Computed values

Within rev-vdW-DF2, Sc(C5H5)2Cl* + AlI2* → Sc(C5H5)2* + AlClI2* on Al3Sc(111) (Al/Sc-terminated) is found to have a Sc-Cl distance in the transition state (breaking bond) of 4.57 Å, a Cl-Al distance in the transition state (forming bond) of 3.03 Å, a magnitude of the transition state's imaginary frequency (rigid slab) of 66 cm-1, a net Bader charge on the adsorbate in the transition state of -0.77 e and a zero-point correction to the forward barrier of -0.04 eV.